Calculated properties

RPBE on r²SCAN geometries predicts that W impurity in TaSi2 (No. 180) (rich limits from the elemental reference phases or the onset of spontaneous vacancy formation, neglecting secondary compound phases) (remark: the same calculation in r2SCAN missed its lab check; this route is in doubt) has an activation energy for Ta-vacancy-mediated diffusion at equilibrium under Ta-rich conditions, referenced to the most stable site of 8.29 eV and a Si-rich equilibrium activation enthalpy of diffusion via V_Ta, with its most stable site as the zero of energy of 6.95 eV.
optB86b-vdW on r²SCAN geometries predicts that Ni impurity in Ta4N3 (No. 139) (ordered alloy, rich limits from the elemental phases or the onset of spontaneous vacancy formation, competing phases neglected) (remark: the same calculation in r2SCAN missed its lab check) has an activation energy for Ta-vacancy-mediated diffusion at equilibrium under Ta-rich conditions, referenced to the most stable site of 4.51 eV and a N-rich equilibrium activation enthalpy of diffusion via V_Ta, with its most stable site as the zero of energy of 3.72 eV.
optB86b-vdW on r²SCAN geometries predicts that Cu impurity in Ta2C (No. 164) (rich limits from the elemental reference phases or the onset of spontaneous vacancy formation, neglecting secondary compound phases) (remark: the same calculation in r2SCAN missed its lab check) has an activation energy for Ta-vacancy-mediated diffusion at equilibrium under Ta-rich conditions, referenced to the most stable site of 7.66 eV and a C-rich equilibrium activation enthalpy of diffusion via V_Ta, with its most stable site as the zero of energy of 6.67 eV.
r²SCAN gives Ni impurity in Ta2N (No. 162) (rich limits from the elemental reference phases or the onset of spontaneous vacancy formation, neglecting secondary compound phases) (remark: this method missed its lab check) an activation energy for Ta-vacancy-mediated diffusion at equilibrium under Ta-rich conditions, referenced to the most stable site of 5.48 eV and a N-rich equilibrium activation enthalpy of diffusion via V_Ta, with its most stable site as the zero of energy of 3.94 eV.